Calculated properties

Formula, System, Method, Result
neutral Ge atom interacting with a neutral W atom in vacuum, best candidate found for the electronic ground state, scalar-relativistic r²SCAN, E(next) − E(lowest) for the electron configurations found at R = 0.9 Å 0.95 eV; E(next) − E(lowest) for the electron configurations found at R = 1 Å 0.12 eV; E(next) − E(lowest) for the electron configurations found at R = 1.1 Å 0.63 eV; E(next) − E(lowest) for the electron configurations found at R = 1.2 Å 0.40 eV; E(next) − E(lowest) for the electron configurations found at R = 1.3 Å 0.06 eV; E(next) − E(lowest) for the electron configurations found at R = 1.8 Å 0.47 eV
an isolated pair of neutral Y and Xe atoms, lowest electronic state found, scalar-relativistic r²SCAN, E(next) − E(lowest) for the electron configurations found at R = 3.75 Å 0.10 eV
neutral Cu atom interacting with a neutral Rh atom in vacuum, best candidate found for the electronic ground state, scalar-relativistic r²SCAN, E(next) − E(lowest) for the electron configurations found at R = 2 Å 0.19 eV; E(next) − E(lowest) for the electron configurations found at R = 2.2 Å 0.17 eV
an isolated pair of neutral Cr and Re atoms, lowest electronic state found, scalar-relativistic r²SCAN, E(next) − E(lowest) for the electron configurations found at R = 0.8 Å 0.64 eV; E(next) − E(lowest) for the electron configurations found at R = 0.9 Å 0.58 eV; E(next) − E(lowest) for the electron configurations found at R = 1 Å 0.48 eV; E(next) − E(lowest) for the electron configurations found at R = 1.1 Å 0.28 eV; E(next) − E(lowest) for the electron configurations found at R = 1.2 Å 0.03 eV; E(next) − E(lowest) for the electron configurations found at R = 1.3 Å 0.24 eV
an isolated pair of neutral N and Si atoms, lowest electronic state found, scalar-relativistic r²SCAN, E(next) − E(lowest) for the electron configurations found at R = 0.1 Å 0.26 eV; E(next) − E(lowest) for the electron configurations found at R = 0.125 Å 0.37 eV; E(next) − E(lowest) for the electron configurations found at R = 0.8 Å 0.03 eV
neutral Co atom interacting with a neutral Ni atom in vacuum, best candidate found for the electronic ground state, scalar-relativistic r²SCAN, E(next) − E(lowest) for the electron configurations found at R = 0.7 Å 0.84 eV; E(next) − E(lowest) for the electron configurations found at R = 0.9 Å 0.51 eV; E(next) − E(lowest) for the electron configurations found at R = 1 Å 0.27 eV; E(next) − E(lowest) for the electron configurations found at R = 1.1 Å 0.54 eV; E(next) − E(lowest) for the electron configurations found at R = 1.2 Å 0.55 eV; E(next) − E(lowest) for the electron configurations found at R = 1.3 Å 0.50 eV
an isolated pair of neutral Co and Xe atoms, lowest electronic state found, scalar-relativistic r²SCAN, E(next) − E(lowest) for the electron configurations found at R = 0.35 Å 0.06 eV; E(next) − E(lowest) for the electron configurations found at R = 0.45 Å 0.30 eV; E(next) − E(lowest) for the electron configurations found at R = 0.5 Å 0.35 eV; E(next) − E(lowest) for the electron configurations found at R = 0.6 Å 0.98 eV; E(next) − E(lowest) for the electron configurations found at R = 1.2 Å 0.30 eV; E(next) − E(lowest) for the electron configurations found at R = 1.3 Å 0.23 eV
neutral Tc atom interacting with a neutral Pt atom in vacuum, best candidate found for the electronic ground state, scalar-relativistic r²SCAN, E(next) − E(lowest) for the electron configurations found at R = 0.9 Å 0.18 eV; E(next) − E(lowest) for the electron configurations found at R = 1 Å 0.24 eV; E(next) − E(lowest) for the electron configurations found at R = 1.1 Å 0.02 eV; E(next) − E(lowest) for the electron configurations found at R = 1.2 Å 0.09 eV; E(next) − E(lowest) for the electron configurations found at R = 1.3 Å 0.40 eV; E(next) − E(lowest) for the electron configurations found at R = 1.4 Å 0.62 eV
neutral Y atom interacting with a neutral Lu atom in vacuum, best candidate found for the electronic ground state, scalar-relativistic r²SCAN, E(next) − E(lowest) for the electron configurations found at R = 0.35 Å 0.65 eV; E(next) − E(lowest) for the electron configurations found at R = 0.45 Å 0.78 eV; E(next) − E(lowest) for the electron configurations found at R = 0.5 Å 0.70 eV; E(next) − E(lowest) for the electron configurations found at R = 0.6 Å 0.55 eV; E(next) − E(lowest) for the electron configurations found at R = 0.7 Å 0.78 eV; E(next) − E(lowest) for the electron configurations found at R = 0.8 Å 0.81 eV
neutral Sr atom interacting with a neutral Xe atom in vacuum, best candidate found for the electronic ground state, scalar-relativistic r²SCAN, E(next) − E(lowest) for the electron configurations found at R = 1.2 Å 0.50 eV; E(next) − E(lowest) for the electron configurations found at R = 1.3 Å 0.27 eV; E(next) − E(lowest) for the electron configurations found at R = 1.4 Å 0.21 eV; E(next) − E(lowest) for the electron configurations found at R = 1.5 Å 0.38 eV; E(next) − E(lowest) for the electron configurations found at R = 1.6 Å 0.11 eV; E(next) − E(lowest) for the electron configurations found at R = 1.8 Å 0.73 eV
neutral Ne atom interacting with a neutral W atom in vacuum, best candidate found for the electronic ground state, scalar-relativistic r²SCAN, E(next) − E(lowest) for the electron configurations found at R = 2.4 Å 0.70 eV; E(next) − E(lowest) for the electron configurations found at R = 2.6 Å 0.72 eV; E(next) − E(lowest) for the electron configurations found at R = 2.8 Å 0.70 eV; E(next) − E(lowest) for the electron configurations found at R = 3 Å 0.68 eV
neutral Y atom interacting with a neutral Tl atom in vacuum, best candidate found for the electronic ground state, scalar-relativistic r²SCAN, E(next) − E(lowest) for the electron configurations found at R = 0.9 Å 0.40 eV; E(next) − E(lowest) for the electron configurations found at R = 1 Å 0.23 eV; E(next) − E(lowest) for the electron configurations found at R = 1.2 Å 0.07 eV; E(next) − E(lowest) for the electron configurations found at R = 1.3 Å 0.11 eV; E(next) − E(lowest) for the electron configurations found at R = 1.4 Å 0.07 eV; E(next) − E(lowest) for the electron configurations found at R = 1.5 Å 0.04 eV
neutral C atom interacting with a neutral I atom in vacuum, best candidate found for the electronic ground state, scalar-relativistic r²SCAN, E(next) − E(lowest) for the electron configurations found at R = 0.6 Å 0.95 eV; E(next) − E(lowest) for the electron configurations found at R = 0.7 Å 0.25 eV; E(next) − E(lowest) for the electron configurations found at R = 0.8 Å 0.21 eV; E(next) − E(lowest) for the electron configurations found at R = 1 Å 0.56 eV; E(next) − E(lowest) for the electron configurations found at R = 1.1 Å 0.28 eV; E(next) − E(lowest) for the electron configurations found at R = 1.2 Å 0.72 eV
neutral O atom interacting with a neutral Zr atom in vacuum, best candidate found for the electronic ground state, scalar-relativistic r²SCAN, E(next) − E(lowest) for the electron configurations found at R = 0.7 Å 0.80 eV; E(next) − E(lowest) for the electron configurations found at R = 0.8 Å 0.47 eV; E(next) − E(lowest) for the electron configurations found at R = 0.9 Å 0.25 eV; E(next) − E(lowest) for the electron configurations found at R = 1 Å 0.76 eV; E(next) − E(lowest) for the electron configurations found at R = 1.1 Å 1 eV; E(next) − E(lowest) for the electron configurations found at R = 1.2 Å 0.69 eV
neutral Mn atom interacting with a neutral Co atom in vacuum, best candidate found for the electronic ground state, scalar-relativistic r²SCAN, E(next) − E(lowest) for the electron configurations found at R = 0.7 Å 0.70 eV; E(next) − E(lowest) for the electron configurations found at R = 0.8 Å 0.36 eV; E(next) − E(lowest) for the electron configurations found at R = 0.9 Å 0.05 eV; E(next) − E(lowest) for the electron configurations found at R = 1 Å 0.02 eV; E(next) − E(lowest) for the electron configurations found at R = 1.1 Å 0.24 eV; E(next) − E(lowest) for the electron configurations found at R = 1.2 Å 0.07 eV
an isolated pair of neutral Na and Si atoms, lowest electronic state found, scalar-relativistic r²SCAN, E(next) − E(lowest) for the electron configurations found at R = 1.3 Å 0.08 eV; E(next) − E(lowest) for the electron configurations found at R = 1.4 Å 0.15 eV; E(next) − E(lowest) for the electron configurations found at R = 1.5 Å 0.30 eV; E(next) − E(lowest) for the electron configurations found at R = 1.6 Å 0.50 eV; E(next) − E(lowest) for the electron configurations found at R = 2.4 Å 0.97 eV